Calculated properties

Q: What does r2SCAN+rVV10 give for Hf₀.₅Zr₀.₅O₂ + 3.12 at.% Ba + 6.25 at.% Ta (cation basis), orthorhombic Pbca, antipolar (stress-free, Zr₁₅Hf₁₄Ta₂BaO₆₄ SQS supercell, one configuration)?
A: The effective coordination number of Ta is 6.7, the mean bond length of Ta is 2.049 Å, the effective coordination number of Hf is 6.8, the mean bond length of Hf is 2.136 Å, the effective coordination number of Zr is 6.7 and the mean bond length of Zr is 2.148 Å.